DFT results

crystal & method & remark & segregation energy from the same defect in bulk NiAl (negative if bound) [eV] \\
\hline
diffusion of the interstitial C along the Σ3 (111)[1-10] symmetric tilt grain boundary in CsCl-type NiAl & GGA-PBEsol & not checked against measurements & -1.21 \\